crystal; case; functional; remark; segregation energy from the same sort of site in bulk NiAl (negative if bound) (most stable site) [eV]
substitutional Mo on the Al site of the Σ9(221)[1-10] symmetric tilt grain boundary in CsCl-type NiAl; 1.35 solutes per nm² of boundary; r2SCAN; "not checked against measurements; a lower structure may exist"; -0.92